First-principles data

Sc3Al5O12 (Ia-3d) by r²SCAN -> r2SCAN electronic dielectric constant 3.70
CaZrGe2O7 (C2) by r²SCAN -> r2SCAN electronic dielectric constant 3.42
GeSeS (P21/c) by r²SCAN -> r2SCAN electronic dielectric constant 5.71
GaAlTe2 (P-6m2) by r²SCAN -> r2SCAN electronic dielectric constant 7.79
Rb2Zn3S4 (Ibam) by r²SCAN -> r2SCAN electronic dielectric constant 4.20
NaInSi2O6 pyroxene by r²SCAN -> r2SCAN electronic dielectric constant 2.87
BiZn2O2(AsO4) (Pnma) by r²SCAN -> r2SCAN electronic dielectric constant 4.05
Ca3InN3 (P63/m) by r²SCAN -> r2SCAN electronic dielectric constant 6.66
ThSiO4 (P21/c) by r²SCAN -> r2SCAN electronic dielectric constant 3.79
CdZnTeSe (R3m) by r²SCAN -> r2SCAN electronic dielectric constant 7.12
monoclinic zirconium dioxide (P21/c) by r²SCAN -> r2SCAN electronic dielectric constant 4.85 [experimental value: ZrO2 (phase not stated): electronic permittivity 4.8 (refractive index squared)]
GaSi2O6 (P-1) by r²SCAN -> r2SCAN electronic dielectric constant 2.52
MoSb2O6 (P-1) by r²SCAN -> r2SCAN electronic dielectric constant 5.78
Cu2CdO4 (I41/a) by r²SCAN -> r2SCAN electronic dielectric constant 9.68
sulvanite-type copper tantalum sulfide (P-43m) by r²SCAN -> r2SCAN electronic dielectric constant 5.81
K2SbO2(PO4) (Pnma) by r²SCAN -> r2SCAN electronic dielectric constant 2.60
Mg2Zn3SeS4 (Cmc21) by r²SCAN -> r2SCAN electronic dielectric constant 4.82
CuInAl4S8 (R3m) by r²SCAN -> r2SCAN electronic dielectric constant 6.36
Sr3TiNb4O15 (Pc) by r²SCAN -> r2SCAN electronic dielectric constant 4.92
zinc tin nitride (ZnSnN2) (P3m1) by r²SCAN -> r2SCAN electronic dielectric constant 7.56
CuGaI4 (P-42c) by r²SCAN -> r2SCAN electronic dielectric constant 4.91
CaTe3O8 (P42/m) by r²SCAN -> r2SCAN electronic dielectric constant 4.77
Ca3Ga4O9 (Cmm2) by r²SCAN -> r2SCAN electronic dielectric constant 3.29
CuAl3As2Se2 (P-4m2) by r²SCAN -> r2SCAN electronic dielectric constant 7.59
AgMgGaTe3 (Cm) by r²SCAN -> r2SCAN electronic dielectric constant 7.93
Na2ZnSiO4 (Pc) by r²SCAN -> r2SCAN electronic dielectric constant 2.64
half-Heusler YNiBi (F-43m) by r²SCAN -> r2SCAN electronic dielectric constant 19.65
Cu2Al2Se3S (C2) by r²SCAN -> r2SCAN electronic dielectric constant 6.71
aluminum tantalate (AlTaO4) (Pbcn) by r²SCAN -> r2SCAN electronic dielectric constant 4.49
BiInSe (Pnma) by r²SCAN -> r2SCAN electronic dielectric constant 12.61
BaHgS2 (Pmc21) by r²SCAN -> r2SCAN electronic dielectric constant 5.97
Sb2Se2S (Pnma) by r²SCAN -> r2SCAN electronic dielectric constant 14.05